{"compound": "tetragonal Tb₂Ni₂Cd", "space_group": "#127", "method": "r2SCAN", "mass density [g/cc]": 9.23, "energy relative to competing phases [meV atom⁻¹]": 21, "total density of states (TDOS) at EF [per eV per atom]": 0.67}